1. monoclinic TiMoGe<sub>2</sub>Si<sub>2</sub> (space group C2), +1.2% biaxial strain parallel to (100): PET-OMat-S (machine-learned potential) atomic volume 15.0 Å³ per atom
2. orthorhombic CuTaO<sub>3</sub> (space group Cmcm): PBE atomic volume 16.4 Å³ per atom